r²SCAN+rVV10 predicts that amorphous Hf$_{25.5}$Al$_{6.5}$Si$_{2.4}$O$_{65.6}$ (remark: a learned potential made the glass) has an optical dielectric constant of 4.04 and a static dielectric constant (electronic + ionic) of 18.0.